We ran r2SCAN+rVV10 on RbLiBeTe₂ [I4̄m2] and found that its EFG V_zz (Te) is -25.2 ×10²¹ V/m² and its EFG asymmetry (Te) is 0.88. When NbNi₉Sb₂ [P4/mmm] is calculated with r2SCAN, the EFG V_zz (Nb) is 2.65 ×10²¹ V/m², the EFG asymmetry (Nb) is 0.00, the size of the Nb NMR quadrupolar coupling C_Q is 20.5 MHz, the highest ν_NQR(Nb) is 3.42 MHz, the EFG V_zz (Sb) is 2.54 ×10²¹ V/m² and the EFG asymmetry (Sb) is 0.00. We ran r2SCAN on AcInO₂Se [P2₁/m] and found that its EFG V_zz (Se) is 22.7 ×10²¹ V/m² and its EFG asymmetry (Se) is 0.20. We ran r2SCAN+rVV10 on C₁₄H₈Cl₄K₂O₅ [C2/c] and found that its EFG V_zz (K) is -1.77 ×10²¹ V/m², its EFG asymmetry (K) is 0.67, its size of the K NMR quadrupolar coupling C_Q is 2.58 MHz and its highest ν_NQR(K) is 1.39 MHz. We ran r2SCAN on BaCu₄As₂ [Cmmm] and found that its EFG V_zz (Ba) is -3.94 ×10²¹ V/m², its EFG asymmetry (Ba) is 0.48, its size of the Ba NMR quadrupolar coupling C_Q is 22.5 MHz, its highest ν_NQR(Ba) is 11.7 MHz, its EFG V_zz (As) is 5.27 ×10²¹ V/m² and its EFG asymmetry (As) is 0.73. When TaNbMn₄ [P3̄m1] is calculated with r2SCAN, the EFG V_zz (Ta) is -8.05 ×10²¹ V/m², the EFG asymmetry (Ta) is 0.88, the size of the Ta NMR quadrupolar coupling C_Q is 617 MHz, the highest ν_NQR(Ta) is 121 MHz, the EFG V_zz (Nb) is -3.59 ×10²¹ V/m² and the EFG asymmetry (Nb) is 0.66. When BaSr2WN4 [Pmn21] is calculated with r2SCAN, the EFG V_zz (Ba) is -6.16 ×10²¹ V/m², the EFG asymmetry (Ba) is 0.83, the size of the Ba NMR quadrupolar coupling C_Q is 35.1 MHz, the highest ν_NQR(Ba) is 19.5 MHz, the EFG V_zz (Sr) is 3.90 ×10²¹ V/m² and the EFG asymmetry (Sr) is 0.18. We ran r2SCAN+U on CaVF₄ [I4₁md] and found that its EFG V_zz (Ca) is 3.52 ×10²¹ V/m², its EFG asymmetry (Ca) is 0.03, its size of the Ca NMR quadrupolar coupling C_Q is 3.47 MHz, its highest ν_NQR(Ca) is 0.744 MHz, its EFG V_zz (V) is -0.71 ×10²¹ V/m² and its EFG asymmetry (V) is 0.10. We ran r2SCAN on Sr₃In₃Al₂ [Cmcm] and found that its EFG V_zz (Al) is 0.55 ×10²¹ V/m², its EFG asymmetry (Al) is 0.48, its size of the Al NMR quadrupolar coupling C_Q is 1.95 MHz and its highest ν_NQR(Al) is 0.561 MHz. When Co₂PtSe₄ [Fd3̄m] is calculated with r2SCAN, the EFG V_zz (Co) is -1.77 ×10²¹ V/m², the EFG asymmetry (Co) is 0.00, the size of the Co NMR quadrupolar coupling C_Q is 18.0 MHz, the highest ν_NQR(Co) is 3.86 MHz, the EFG V_zz (Pt) is 0.00 ×10²¹ V/m² and the EFG V_zz (Se) is 10.1 ×10²¹ V/m². When ScCo₄Cu [F4̄3m] is calculated with r2SCAN, the EFG V_zz (Sc) is 0.00 ×10²¹ V/m², the EFG V_zz (Co) is -3.87 ×10²¹ V/m², the EFG asymmetry (Co) is 0.00, the size of the Co NMR quadrupolar coupling C_Q is 39.3 MHz, the highest ν_NQR(Co) is 8.43 MHz and the EFG V_zz (Cu) is 0.00 ×10²¹ V/m². When RbLaCdSe₃ [Cmcm] is calculated with r2SCAN+rVV10, the EFG V_zz (Rb) is 0.46 ×10²¹ V/m², the EFG asymmetry (Rb) is 0.80, the size of the Rb NMR quadrupolar coupling C_Q is 1.50 MHz, the highest ν_NQR(Rb) is 0.826 MHz, the EFG V_zz (La) is 5.66 ×10²¹ V/m² and the EFG asymmetry (La) is 0.72. We ran r2SCAN on YCo₆Zn₆ [Immm] and found that its EFG V_zz (Y) is -3.04 ×10²¹ V/m² and its EFG asymmetry (Y) is 0.86. We ran r2SCAN+rVV10 on CsRb2InP2 [Ibam] and found that its EFG V_zz (Cs) is -17.6 ×10²¹ V/m², its EFG asymmetry (Cs) is 0.30, its size of the Cs NMR quadrupolar coupling C_Q is 1.46 MHz, its highest ν_NQR(Cs) is 0.309 MHz, its EFG V_zz (Rb) is -7.51 ×10²¹ V/m² and its EFG asymmetry (Rb) is 0.54. When K2SnF6·H2O [Fddd] is calculated with r2SCAN, the EFG V_zz (H) is 4.33 ×10²¹ V/m², the EFG asymmetry (H) is 0.13, the size of the H NMR quadrupolar coupling C_Q is 0.299 MHz and the highest ν_NQR(H) is 0.234 MHz. When VW₄Cr₅ [P4/mmm] is calculated with r2SCAN, the EFG V_zz (V) is -0.79 ×10²¹ V/m², the EFG asymmetry (V) is 0.00, the size of the V NMR quadrupolar coupling C_Q is 0.992 MHz and the highest ν_NQR(V) is 0.213 MHz. We ran r2SCAN on SrNb2S4 [Pbcm] and found that its EFG V_zz (Sr) is -8.00 ×10²¹ V/m², its EFG asymmetry (Sr) is 0.45, its size of the Sr NMR quadrupolar coupling C_Q is 59.0 MHz and its highest ν_NQR(Sr) is 9.67 MHz. When URh₅Zn₂ [I4/mmm] is calculated with r2SCAN, the EFG V_zz (Zn) is -0.87 ×10²¹ V/m², the EFG asymmetry (Zn) is 0.00, the size of the Zn NMR quadrupolar coupling C_Q is 2.57 MHz and the highest ν_NQR(Zn) is 0.770 MHz. When V4IrGaC2 [P-6m2] is calculated with r2SCAN, the EFG V_zz (Ga) is -13.0 ×10²¹ V/m², the EFG asymmetry (Ga) is 0.00, the size of the Ga NMR quadrupolar coupling C_Q is 53.8 MHz, the highest ν_NQR(Ga) is 26.9 MHz, the EFG V_zz (C) is 0.09 ×10²¹ V/m² and the EFG asymmetry (C) is 0.00. We ran r2SCAN on AgGa₆Al₂ [P6̄m2] and found that its EFG V_zz (Ag) is 3.81 ×10²¹ V/m², its EFG asymmetry (Ag) is 0.00, its EFG V_zz (Al) is 0.70 ×10²¹ V/m², its EFG asymmetry (Al) is 0.00, its size of the Al NMR quadrupolar coupling C_Q is 2.47 MHz and its highest ν_NQR(Al) is 0.740 MHz. When AgNpTiO6 [P-31c] is calculated with r2SCAN, the EFG V_zz (O) is -2.74 ×10²¹ V/m², the EFG asymmetry (O) is 0.76, the size of the O NMR quadrupolar coupling C_Q is 1.69 MHz and the highest ν_NQR(O) is 0.466 MHz. We ran r2SCAN on SrRh₂Sn [P6₃/mmc] and found that its EFG V_zz (Sn) is 17.7 ×10²¹ V/m² and its EFG asymmetry (Sn) is 0.00. When Sr4ZnFe3O12 [Im-3m] is calculated with r2SCAN+U, the EFG V_zz (Sr) is 0.05 ×10²¹ V/m², the EFG asymmetry (Sr) is 0.00, the size of the Sr NMR quadrupolar coupling C_Q is 0.356 MHz, the highest ν_NQR(Sr) is 0.059 MHz, the EFG V_zz (Zn) is 0.00 ×10²¹ V/m² and the EFG V_zz (Fe) is -6.30 ×10²¹ V/m². We ran r2SCAN+rVV10 on C₆H₁₀N₂O₄ [Ibam] and found that its EFG V_zz (N) is -0.103 ×10²¹ V/m², its EFG asymmetry (N) is 0.65, its size of the N NMR quadrupolar coupling C_Q is 0.051 MHz and its highest ν_NQR(N) is 0.046 MHz. When AgAu4Zn [C2/m] is calculated with r2SCAN, the EFG V_zz (Ag) is 3.70 ×10²¹ V/m², the EFG asymmetry (Ag) is 0.79, the EFG V_zz (Zn) is -1.30 ×10²¹ V/m², the EFG asymmetry (Zn) is 0.57, the size of the Zn NMR quadrupolar coupling C_Q is 3.83 MHz and the highest ν_NQR(Zn) is 1.09 MHz. We ran r2SCAN on La₂NiGe₂ [C2/m] and found that its EFG V_zz (Ni) is 6.46 ×10²¹ V/m², its EFG asymmetry (Ni) is 0.11, its size of the Ni NMR quadrupolar coupling C_Q is 25.3 MHz and its highest ν_NQR(Ni) is 12.7 MHz. When CrCo₂Ni₉ [P4/mmm] is calculated with r2SCAN, the EFG V_zz (Cr) is -0.48 ×10²¹ V/m², the EFG asymmetry (Cr) is 0.00, the size of the Cr NMR quadrupolar coupling C_Q is 1.75 MHz, the highest ν_NQR(Cr) is 0.876 MHz, the EFG V_zz (Co) is -5.15 ×10²¹ V/m² and the EFG asymmetry (Co) is 0.00. We ran r2SCAN+U+rVV10 on RbKMn₂Br₆ [C2/c] and found that its EFG V_zz (Rb) is 1.98 ×10²¹ V/m², its EFG asymmetry (Rb) is 0.54, its size of the Rb NMR quadrupolar coupling C_Q is 6.38 MHz, its highest ν_NQR(Rb) is 3.34 MHz, its EFG V_zz (K) is -0.75 ×10²¹ V/m² and its EFG asymmetry (K) is 0.92. When Ta₂CoNiIr₂Zn₂ [P4̄m2] is calculated with r2SCAN, the EFG V_zz (Ta) is -1.74 ×10²¹ V/m², the EFG asymmetry (Ta) is 0.80, the size of the Ta NMR quadrupolar coupling C_Q is 133 MHz, the highest ν_NQR(Ta) is 26.6 MHz, the EFG V_zz (Zn) is -0.16 ×10²¹ V/m² and the EFG asymmetry (Zn) is 0.58. When KLiTe₂ [Pnma] is calculated with r2SCAN+rVV10, the EFG V_zz (K) is 0.93 ×10²¹ V/m², the EFG asymmetry (K) is 0.09, the size of the K NMR quadrupolar coupling C_Q is 1.36 MHz, the highest ν_NQR(K) is 0.679 MHz, the EFG V_zz (Li) is 0.038 ×10²¹ V/m² and the EFG asymmetry (Li) is 0.47. We ran r2SCAN on Hf₅VSi₄ [P4/m] and found that its EFG V_zz (V) is -0.53 ×10²¹ V/m², its EFG asymmetry (V) is 0.00, its size of the V NMR quadrupolar coupling C_Q is 0.671 MHz, its highest ν_NQR(V) is 0.144 MHz, its EFG V_zz (Si) is 2.25 ×10²¹ V/m² and its EFG asymmetry (Si) is 0.00. When γ-BiBO [P2₁/c] is calculated with r2SCAN, the EFG V_zz (Bi) is -35.9 ×10²¹ V/m², the EFG asymmetry (Bi) is 0.44, the size of the Bi NMR quadrupolar coupling C_Q is 367 MHz and the highest ν_NQR(Bi) is 60.2 MHz.